DFT results

Sn2OF5 (C2/m)
functional: r²SCAN
elastic constant (C46): 2.2 GPa

Ca2LaIn3 (Cmmm)
functional: r²SCAN
remark: metallic, and in good metals electrons carry most of the heat
bulk over shear modulus: 1.81
longitudinal sound speed: 3.72 km/s
transverse sound speed: 2.10 km/s
mean sound speed: 2.33 km/s
Debye temperature: 225 K
minimum lattice thermal conductivity: 0.46 W/(m K)